Calculated properties

When CuGeSbTe in R3m (+2.4% shear strain between [0001] and [11-20]) is calculated with PET-OMAD-S (machine-learned potential), the lowest zone-centre optic mode frequency (negative when imaginary) is 35.00 1/cm.
When orthorhombic ZrHfNiSi₃ in No. 38 is calculated with MACE-MPA-0 (machine-learned potential), the lowest zone-centre optic mode frequency (negative when imaginary) is 108.9 1/cm.
When monoclinic ScAg₃As₂O₈ in No. 12 is calculated with PBEsol, the lowest zone-centre optic mode frequency (negative when imaginary) is -26.50 1/cm.
When Na2PbGeSe4 in Cm (+1.5% biaxial strain in the (010) plane) is calculated with HSE06, the lowest zone-centre optic mode frequency (negative when imaginary) is 35.91 1/cm.
When cubic Pt₂GeSi in No. 225 is calculated with MACE-MPA-0 (machine-learned potential), the lowest zone-centre optic mode frequency (negative when imaginary) is 27.75 1/cm.
We ran PBEsol on monoclinic Be₂Cd₂ZnHgS₆ in No. 8 (shear strain of +1.5% between the [100] and [010] directions) and found that its lowest zone-centre optic mode frequency (negative when imaginary) is 27.25 1/cm.
When Cd2STe in I-42d is calculated with PBEsol, the lowest zone-centre optic mode frequency (negative when imaginary) is 40.38 1/cm.
We ran HSE06 on scheelite-type lutetium orthovanadate in No. 88 (pressurized to 20 GPa) and found that its lowest zone-centre optic mode frequency (negative when imaginary) is 127.4 1/cm.
We ran PBEsol on trigonal CoNi₃Pd₂ in No. 156 and found that its lowest zone-centre optic mode frequency (negative when imaginary) is 61.34 1/cm.
We ran HSE06+D3(BJ) on CdI2-type hafnium ditelluride (pressurized to 1 GPa) and found that its lowest zone-centre optic mode frequency (negative when imaginary) is 108.6 1/cm.
We ran PET-OMat-S+D3(BJ) (machine-learned potential) on orthorhombic Cu₂MnTiS₂Se₂ in No. 42 (remark: not the ground state) and found that its lowest zone-centre optic mode frequency (negative when imaginary) is 51.82 1/cm.
We ran PBEsol on tetragonal PdNiCuSn in No. 119 and found that its lowest zone-centre optic mode frequency (negative when imaginary) is 122.7 1/cm, its ab-plane electron-phonon resistivity at room temperature is 8.442 μΩ cm, its phonon-induced electrical resistivity in the c direction at room temperature is 5.006 μΩ cm, its electron-phonon coupling strength λ is 0.235 and its electronic mean free path at room temperature is 15.44 nm.
When Sr2CN2F2 in P-3m1 (+1% uniaxial strain along [1-100], other dimensions held) is calculated with r2SCAN, the lowest zone-centre optic mode frequency (negative when imaginary) is 69.67 1/cm.
When tetragonal Hf₂Au₃ in No. 129 is calculated with PBEsol, the lowest zone-centre optic mode frequency (negative when imaginary) is 43.91 1/cm.
When tetragonal MgGa₂SiN₄ in No. 121 (biaxial ε_∥ = -1.5%, (001) plane) is calculated with r2SCAN, the lowest zone-centre optic mode frequency (negative when imaginary) is 215.2 1/cm, the average lattice thermal conductivity at room temperature is 93.72 W/(m K), the in-plane (⊥ c) lattice thermal conductivity at room temperature is 95.48 W/(m K), the c-axis lattice thermal conductivity at room temperature is 90.19 W/(m K) and the average lattice thermal conductivity of the isotopically pure crystal at room temperature is 100.7 W/(m K).
When trigonal BaPbSO₆ in No. 149 is calculated with vdW-DF2, the lowest zone-centre optic mode frequency (negative when imaginary) is 57.52 1/cm.
We ran r2SCAN on Sr2ZrSnO6 in Pm and found that its lowest zone-centre optic mode frequency (negative when imaginary) is 56.79 1/cm.
When tetragonal HgZn₄STe₄ in No. 82 is calculated with PBE0-1/3, the lowest zone-centre optic mode frequency (negative when imaginary) is 47.96 1/cm.
We ran PBEsol on orthorhombic NaCa₂TaO₅ in No. 71 and found that its lowest zone-centre optic mode frequency (negative when imaginary) is -99.08 1/cm, its average high-frequency dielectric constant is 3.999 and its mean long-wavelength refractive index is 2.000.
We ran Stillinger-Weber (force field) on rhombohedral CdHg₄Zn₃Te₈ in No. 160 and found that its lowest zone-centre optic mode frequency (negative when imaginary) is 15.00 1/cm.
We ran BEEF-vdW on CdTl4P4S in R3m (at 1.5 GPa) and found that its lowest zone-centre optic mode frequency (negative when imaginary) is 22.87 1/cm.
When Ti2ZnSn in I-4m2 is calculated with PET-OMat-S (machine-learned potential), the lowest zone-centre optic mode frequency (negative when imaginary) is 112.6 1/cm.
We ran r²SCAN+rVV10 on trigonal Zr₃S₄Te₂ in No. 164 (pressurized to 3 GPa) and found that its lowest zone-centre optic mode frequency (negative when imaginary) is 28.04 1/cm.
We ran LDA on LaSc2Cu in P4mm and found that its lowest zone-centre optic mode frequency (negative when imaginary) is 78.12 1/cm.